Simulation summary

Formula & Symmetry & Case & Method & Remark & Result \\
\hline
Ca4 Sr3 Zn1 & No. 123 & (110) slab, t$_{film}$ = 8.2 Å & r2SCAN meta-GGA & - & mean distance to the nearest neighbour 3.660 Å; distance between the film's outermost nuclei 6.071 Å; shortest distance between two atoms 3.090 Å \\
C3 Hf3 N2 Nb2 & No. 139 & (110) slab, t$_{film}$ = 9.0 Å & DFT-LDA & doubtful: it includes the strain energy of another functional's geometry & surface energy 1.99 J/m2 \\
Ni6Au2Sn4BiSb & P1 & - & BLYP & - & density of states within about 0.4 eV of the Fermi level 0.497 states/eV per atom \\
C2 N4 Nb5 Ti1 & No. 1 & B at the C position (B$_{\mathrm{C}}$) (next to 6 Nb), substitution level 1/8 & DFT (PBEsol) & - & density of states within about 0.4 eV of the Fermi level 0.423 states/eV per atom \\
Ag2 Al1 & No. 189 & neutral Al monovacancy (V$_{\mathrm{Al}}$) (site 2 of 2), 27-site supercell & r2SCAN meta-GGA & - & mean outward shift of the defect site's first shell of neighbours -0.028 Å; largest shift of a host atom 0.126 Å \\
Al1 Cu1 Pt2 & No. 47 & - & optB88-vdW & - & volume 14.2 Å³/atom \\
MgZr3 & Pmmn & (001) surface, 11.0 Å film & r2SCAN meta-GGA & - & surface energy 1.42 J/m2 \\
Fe2Pt & Fd-3m & Ir substituting for Pt, 1 in 8 & r2SCAN+rVV10 & doubtful: it includes the strain energy of another functional's geometry & substitution energy 0.54 eV \\
Ba2Sr3Ca & Amm2 & - & HSE06 hybrid DFT & - & calculated band gap 0.00 eV \\
ordered MgS$_{0.2}$Te$_{0.8}$ & No. 119 & - & DFT (PBEsol) & - & hole mass (harmonic mean over directions) 0.456 m_e \\
Al1 Ga4 In1 P6 & No. 25 & Si at the Ga position (Si$_{\mathrm{Ga}}$) (site 2 of 4), substitution level 1/8 & revTPSS & doubtful: it includes the strain energy of another functional's geometry & substitution energy 1.29 eV \\
Cu1 Ni3 & No. 166 & (11$\bar{2}$0) slab, t$_{film}$ = 3.7 Å & r2SCAN meta-GGA & - & net magnetic moment 0.59 μB/atom \\
Ag4 La1 Zn8 & No. 12 & - & HISS & - & density of states within about 0.4 eV of the Fermi level 0.390 states/eV per atom \\
Sc3NiGa3Si2 & P31m & - & HSE06 hybrid DFT & - & density of states within about 0.4 eV of the Fermi level 0.347 states/eV per atom \\
Li2ZnSiS2Te2 & C2 & - & r2SCAN meta-GGA & - & hole mass (harmonic mean over directions) 1.252 m_e; shear modulus (Hill average) 18.91 GPa; Young's modulus (Hill average) 48.98 GPa; highest zone-centre vibration of the computed cell 503.0 cm⁻¹; Poisson's ratio (Hill average) 0.295; longitudinal speed of sound in a polycrystal 4.149 km/s \\
Fe1 O4 Rb2 Tl1 & No. 82 & - & MACE-MPA-0+D3(BJ) (machine-learned potential) & not the ground state & elastic constant C44 18.34 GPa; highest zone-centre vibration of the computed cell 631.2 cm⁻¹; Poisson's ratio (Hill average) 0.367; longitudinal speed of sound in a polycrystal 3.276 km/s; transverse speed of sound in a polycrystal 1.503 km/s; elastic Debye temperature 189.4 K \\